Computed values

compound & space group & system & method & result & experiment \\
\hline
In3GaP4 & R3m & Pb incorporated on the In sublattice (PbIn) (site 2 of 6), 1 in 18 & DFT (r2SCAN) & a-axis length 4.106 angstrom; lattice constant c 80.96 angstrom; ⟨d_NN⟩ (dopant site, 4-fold coordination) 2.688 angstrom; volumetric strain based on volume per atom 1.034 % & - \\
Zn2In2O5 & R3m & - & DFT (r2SCAN) & a-axis length 3.433 angstrom; lattice constant c 34.10 angstrom & - \\
Sc5In2Al & I4/mmm & - & DFT (r2SCAN) & a-axis length 4.428 angstrom; lattice constant c 18.07 angstrom; mass per unit volume 4.512 g/cm3; mean nearest-neighbour (NN) spacing 3.117 angstrom; minimum distance between any two atoms 3.112 angstrom & - \\
monoclinic Ga2S3 & - & Pb incorporated on the Ga sublattice (PbGa) (site 2 of 2), 1 in 12 & DFT (r2SCAN) & a-axis length 11.43 angstrom; lattice parameter b 6.549 angstrom; lattice constant c 7.082 angstrom; ⟨d_NN⟩ (dopant site, 4-fold coordination) 2.679 angstrom; volumetric strain based on volume per atom 3.820 % & - \\
Hf2ZrNbS8 & Pm & - & r²SCAN+D3(BJ) & a-axis length 5.855 angstrom; lattice parameter b 3.565 angstrom; lattice constant c 12.40 angstrom; mass per unit volume 5.115 g/cm3; mean nearest-neighbour (NN) spacing 2.512 angstrom; angle between the a and c axes of the conventional cell 90.09 deg & - \\
stannite Cu2HgGeS4 & I-42m & Sc incorporated on the Ge sublattice (ScGe), 1 in 4 & DFT (r2SCAN) & a-axis length 5.502 angstrom; lattice constant c 10.70 angstrom; ⟨d_NN⟩ (dopant site, 4-fold coordination) 2.436 angstrom; volumetric strain based on volume per atom 1.688 % & - \\
Co2Ga3 & P-3m1 & Hg incorporated on the Ga sublattice (HgGa) (11-fold site), 16.7% Hg & DFT (r2SCAN) & a-axis length 4.009 angstrom; lattice constant c 5.048 angstrom; ⟨d_NN⟩ (dopant site, 11-fold coordination) 2.803 angstrom; volumetric strain based on volume per atom 5.149 % & - \\
B20 FeGe & - & - & DFT (r2SCAN) & a-axis length 4.720 angstrom; mass per unit volume 8.114 g/cm3; mean nearest-neighbour (NN) spacing 2.370 angstrom; average nearest-neighbor distance around Ge (CN = 13) 2.712 angstrom & a = 4.689 Å (cubic FeSi-type) \\